## rhombohedral CuInC2O6 [R-3], +0.75% isotropic strain within the (0001) plane
PBE results
energy relative to the unstrained cell: 0.492 meV/atom
mean in-plane stress, positive in tension: 1.254 GPa

## monoclinic ordered In0.4Ga0.2Al0.4Sb [Cm], -4.5% (001) biaxial strain, out-of-plane dimension fixed
PET-MAD-S 1.6 (machine-learned potential) results
energy relative to the unstrained cell: 47.26 meV/atom
mean in-plane stress, positive in tension: -5.881 GPa

## rhombohedral CSi7 [R3], +1.6% (0001) biaxial strain, out-of-plane dimension fixed
PET-MAD-S 1.6 (machine-learned potential) results
energy relative to the unstrained cell: 5.770 meV/atom
mean in-plane stress, positive in tension: 3.541 GPa

## rhombohedral ordered Cd0.5Hg0.5S0.5Se0.5 [R3m], +2.4% [0001] uniaxial strain
PET-OMAD-S (machine-learned potential) results
energy relative to the unstrained cell: 2.907 meV/atom
uniaxial stress, positive in tension: 1.487 GPa